Computed values

transition-state theory on ωB97M-V//r2SCAN+rVV10 predicts that the reaction CCTBA → Co2(CO)5(C6H10)* + CO (CCTBA = dicobalt hexacarbonyl tert-butylacetylene) at a full inhibitor layer of (dimethylamino)trimethylsilane (bound by SiMe3(NMe2) + H* → SiC3H9* + C2H7N; 0.7 per nm²) on methylated amorphous SiO2 with 2.8 Si-CH3/nm² and 1.4 OH/nm² (model of SiOCH) (1.45 nm² slab cell, gas phase at 10 Pa) (remark: not checked against measurements; its electronic state is in doubt; one patch of a glass that a learned potential made; the slab may have a lower form; with estimated vibrations) has a base-10 logarithm of the per-site net rate in s⁻¹ at 150 °C, assuming no competing reactions of -19.1, a base-10 logarithm of the per-site net rate in s⁻¹ at 250 °C, assuming no competing reactions of -16.2 and a base-10 logarithm of the per-site net rate in s⁻¹ at 350 °C, assuming no competing reactions of -14.1.
transition-state theory on r2SCAN+rVV10 predicts that the reaction O-H* + Y(MeCp)3 → O-Y(MeCp)2* + MeCpH (Y(MeCp)3 = tris(methylcyclopentadienyl)yttrium) at a full inhibitor layer of butanethiol (bound by BuSH + OH* → C4H9S* + H2O; 3.3 per nm²), less one molecule per cell, on amorphous HfO2 surface bearing 6.7 OH groups per nm² (1.19 nm² slab cell, gas phase at 10 Pa) (remark: not checked against measurements; an unconfirmed saddle; one patch of a glass that a learned potential made; the separated products may be too high; with estimated vibrations) has a base-10 logarithm of the per-site net rate in s⁻¹ at 150 °C, assuming no competing reactions of 3.0, a base-10 logarithm of the per-site net rate in s⁻¹ at 250 °C, assuming no competing reactions of 3.0 and a base-10 logarithm of the per-site net rate in s⁻¹ at 350 °C, assuming no competing reactions of 2.2.
transition-state theory on r2SCAN+rVV10 gives the reaction C8H17S* + H2O → OctSH + OH* at a full inhibitor layer of 1-octanethiol (bound by OctSH → C8H17S* + ½ H2; 6.1 per nm²) on bare W(110) (1.48 nm² cell, gas at 10 Pa) (remark: this method missed its lab check on layers' densities and losses; a higher saddle may lie on the way; other bonds change too) a base-10 logarithm of the per-site net rate in s⁻¹ at 150 °C, assuming no competing reactions of -17.1, a base-10 logarithm of the per-site net rate in s⁻¹ at 250 °C, assuming no competing reactions of -12.1, a base-10 logarithm of the per-site net rate in s⁻¹ at 350 °C, assuming no competing reactions of -8.9 and a base-10 logarithm of the per-site net rate in s⁻¹ at 450 °C, assuming no competing reactions of -6.9.